Calculated properties

Compound & Symmetry & Case & Method & Remark & Solution energy (without zero-point energy) [eV] & Solution energy (with zero-point energy from r2SCAN) [eV] \\
\hline
NbN & P-6m2 & C trapped at a vacancy of Nb, C next to 1 N, host N displaced off the lattice sites, including the vacancy's formation, C taken from CH4 with release of H2, removed Nb referred to the pure element & r2SCAN+rVV10 on rescaled r2SCAN geometries & not checked against measurements & 8.10 & 7.57 \\
NbSi2 & P6222 & interstitial P, most stable site, P next to 4 Si and 4 Nb, P taken from PH3 with release of H2 & RPBE on rescaled r2SCAN geometries & not checked against measurements & 3.18 & 3.02 \\